Calculated properties

1. Ca2SF2 (P-3m1): r2SCAN meta-GGA compression modulus 73 GPa